Simulation summary

crystal & system & functional & remark & result \\
\hline
2H-WSe2:Mn (P63/mmc, [Mn] = 6.7×10²⁰ cm⁻³, 4.17% of W sites) & bulk layered crystal, periodic array of neutral dopants, at the undoped r2SCAN+rVV10 lattice, site symmetry mm2 & r²SCAN+rVV10 & not checked against measurements; another form is close in energy, and other methods may prefer it & average distance from Mn to its nearest neighbors 2.455 Å; distance from Mn to its closest neighboring atom 2.430 Å; largest first-shell Mn–neighbor separation 2.467 Å; off-centre displacement of manganese 0.12 Å; supercell magnetic moment per dopant atom 1 μB; mean undoped-host bond length at the substitution site 2.533 Å \\
elementary step CH2OH* → HCHO* + H* on the Si-terminated ZrSi2(021) surface, axes c < a < b & - & r²SCAN+rVV10//rev-vdW-DF2 & the same calculation in rev-vdW-DF2 missed its lab check & activation energy (Ea) relative to the adsorbed reactant state 0.84 eV \\
aqueous conversion of [La(NH2OH)(OH)(H2O)6]²⁺ (square antiprismatic, singlet, ligand bound by 1 amine N, protonated at O on N) to [La(NH2O)(H2O)7]²⁺ (capped square antiprismatic, singlet, ligand bound by 1 O on N and 1 amine N) & balanced by liquid water; ligand, in any protonation state: hydroxylamine & ωB97M-V/SMD//B3LYP-D4 with no outer waters & not checked against measurements & standard free energy change ΔG° at 25 °C -3.6 kJ mol⁻¹ \\
amorphous In-Ga-Zn-O (In:Ga:Zn = 3:2:1) & O atom (bonded to 1 In, 1 Ga and 2 Zn; to 1 Ga and 2 Zn without the defect; 2.80 Å from the defect) at an O vacancy with two H 2.1 and 4.1 Å away (charge +2; as one H on metal and a hydroxyl; the missing O was bonded to 1 In and 2 Ga; the metals nearest to the vacant site are Ga at 2.4 Å, In at 2.5 Å, Ga at 2.6 Å, In at 3.2 Å and In at 3.3 Å) & HSE06 on r²SCAN geometries & such values missed their lab check; a learned potential made the glass & ¹⁷O QCC (C_Q) -1.48 MHz \\